Computed values

formula	space group	case	method	result
Cs3Y2ScSe3S3	No. 8	-	r²SCAN	E_form -2.0 eV/atom
Mg2Hf2ZrH10	No. 166	-	r²SCAN	mean atomic volume 9 A^3/atom
CaSnSe2	No. 166	-	HSE	E_form -1.3 eV/atom
Sm5Bi6	No. 129	ISPIN = 1	r2SCAN+rVV10	mean atomic volume 32 A^3/atom
FeNiB2	P21/m	-	r²SCAN	net spin moment 0.0 μB/atom
(10-11) BiSnSbO6 surface	No. 149	-	r²SCAN	γ_surf 0.9 J/m²
Ba3AlO4F	No. 140	-	r²SCAN	ρ_calc 5.76 g cm⁻³; energy above the lowest-energy combination of other phases 23 meV atom⁻¹; crystal binding energy relative to isolated atoms 5.70 eV/atom
Nb3V3O8	P21/m	-	r2SCANh	net spin moment 0.0 μB/atom